Simulation summary

formula	space group	functional	first-neighbor distance r(Ge–Br) [angstrom]	first-neighbor distance r(Sn–Br) [angstrom]	first-neighbor distance r(Sr–Br) [angstrom]
SrSn2GeBr8	P2/m	r2SCAN+rVV10	2.80	2.96	3.03